DFT results

At the hybrid DFT (HSE06) level, Hg$_3$W$_7$As$_2$S$_{12}$ (P$\bar{6}$) shows a calculated direct band gap of 1.65 eV, a D$_{calc}$ of 5.96 g/cm³ and a decomposition energy (negative if stable) of 25 meV per atom.
According to hybrid DFT (HSE06), Cs6S3Br7 (P2) has a calculated direct band gap of 3.20 eV.
At the hybrid DFT (HSE06) level, Cs2PdI6 (I4/mmm) shows a calculated direct band gap of 1.34 eV.
At the hybrid DFT (HSE06) level, ZrP$_2$S$_6$ (P4$_2$/m) shows a calculated direct band gap of 2.82 eV.
According to hybrid DFT (HSE06), Sn$_2$O$_3$ (ditin trioxide) (P2$_1$/c) has a calculated direct band gap of 2.61 eV.
According to hybrid DFT (HSE06), CsAuSe$_3$ (C2/c) has a calculated direct band gap of 2.04 eV.
At the hybrid DFT (HSE06) level, sulvanite-type copper tantalum selenide shows a calculated direct band gap of 3.02 eV.
According to hybrid DFT (HSE06), Na$_3$SbS$_3$ (trisodium thioantimonite) (R3m) has a calculated direct band gap of 1.63 eV.
At the hybrid DFT (HSE06) level, Zr$_3$O$_3$N$_2$ (Cmcm) shows a calculated direct band gap of 4.21 eV.
According to DFT (r2SCAN), LiAl(SO4)2 (P-4) has a calculated direct band gap of 6.67 eV.
According to HSE06+D3, HgCdI4 (C2/m) has a calculated direct band gap of 2.04 eV, a calculated band-gap energy (incl. SOC) of 1.64 eV, a D$_{calc}$ of 6.59 g/cm³ and a decomposition energy (negative if stable) of 27 meV per atom.
According to hybrid DFT (HSE06), BaHCl (P4/nmm) has a calculated direct band gap of 4.46 eV.
According to r²SCAN+rVV10, CsLuZnTe$_3$ (Cmcm) has a calculated direct band gap of 1.69 eV.
At the hybrid DFT (HSE06) level, OsSb$_2$ (osmium diantimonide) (Pnnm) shows a calculated direct band gap of 1.44 eV.
At the DFT (r2SCAN) level, KCd(NO2)3 (R3) shows a calculated direct band gap of 2.68 eV.
At the hybrid DFT (HSE06) level, Pb$_2$ScSbO$_6$ (lead scandium antimonate) (R3) shows a calculated direct band gap of 4.19 eV, a D$_{calc}$ of 8.35 g/cm³ and a decomposition energy (negative if stable) of 36 meV per atom.